Calculated properties

crystal & symmetry & theory & shear modulus of elasticity [GPa] & Young's modulus [GPa] & Poisson coefficient & density [g cm⁻³] & inverse volume compressibility [GPa] & universal elastic anisotropy (A$_U$) \\
\hline
Zr3Pd2CuAl3 & P-62m & r²SCAN & 47.9 & 129 & 0.35 & 6.72 & 140 & 6.5 \\
L10 InMg & - & r²SCAN & 19.2 & 50.8 & 0.32 & 5.09 & 47.3 & 0.47 \\
Al$_4$Ni$_2$ScCa & Amm2 & r²SCAN & 57.1 & 141 & 0.23 & 3.80 & 85.1 & 0.58 \\
Pt$_2$MgSc & P4/mmm & r²SCAN & 49.8 & 134 & 0.34 & 11.5 & 143 & 2.2 \\